Calculated properties

According to LAK on r²SCAN geometries, the P-4m2 phase of Si$_3$Ge with boron substituted for 1.04% of its silicon atoms (3.8×10²⁰ dopants per cm³) (ordered alloy, neutral dopant array, 4 Si nearest neighbours, unrelaxed cell (undoped r2SCAN lattice), site symmetry -42m, SOC off) (remark: not checked against measurements; another form is close in energy, and other methods may prefer it) has an energy of the conduction-band valley at fractional position 0.33 along the Γ→Z line relative to the conduction-band minimum, undoped host of 0.156 eV and a doping-induced change in the energy of the conduction valley at 0.33 of the way along Γ→Z relative to the CBM of 0.017 eV. According to LAK on r²SCAN geometries, the P-4m2 phase of Si$_3$Ge with zinc substituted for 2.08% of its silicon atoms (7.5×10²⁰ dopants per cm³) (ordered alloy host, neutral dopants in a periodic supercell, site with 2 Si and 2 Ge neighbors, lattice fixed at undoped r2SCAN values, C$_{2v}$ site, without spin-orbit coupling) (remark: not checked against measurements; another form is close in energy, and other methods may prefer it; its carriers are neither clearly free nor bound) has an energy of the conduction-band valley at fractional position 0.33 along the Γ→Z line relative to the conduction-band minimum, undoped host of 0.156 eV and a doping-induced change in the energy of the conduction valley at 0.33 of the way along Γ→Z relative to the CBM of 0.008 eV. According to DFT (r2SCAN), the P-4m2 phase of Si$_3$Ge with thallium substituted for 3.12% of its germanium atoms (3.8×10²⁰ dopants per cm³) (non-SOC calculation, ordered alloy host at its undoped r2SCAN lattice constants, periodic neutral impurity array) (remark: not checked against measurements) has an energy of the conduction-band valley at fractional position 0.33 along the Γ→Z line relative to the conduction-band minimum, undoped host of 0.189 eV and a doping-induced change in the energy of the conduction valley at 0.33 of the way along Γ→Z relative to the CBM of 0.008 eV. According to LAK on r²SCAN geometries, the P-4m2 phase of Si$_3$Ge with bismuth substituted for 1.04% of its silicon atoms (3.8×10²⁰ dopants per cm³) (ordered alloy host, neutral dopants in a periodic supercell, site with 2 Si and 2 Ge neighbors, lattice fixed at undoped r2SCAN values, C$_{2v}$ site, without spin-orbit coupling) (remark: not checked against measurements; another form is close in energy, and other methods may prefer it) has an energy of the conduction-band valley at fractional position 0.33 along the Γ→Z line relative to the conduction-band minimum, undoped host of 0.156 eV and a doping-induced change in the energy of the conduction valley at 0.33 of the way along Γ→Z relative to the CBM of -0.019 eV.